Calculated properties

PBE predicts that the (010) surface of WP2 (space group Cmc21) (11.1 Å film) has a work function φ of 4.94 eV. LDA predicts that a (010)-oriented surface of Pt3S2Se4 (space group C2/m) (film thickness 16.7 Å) has a work function φ of 5.40 eV.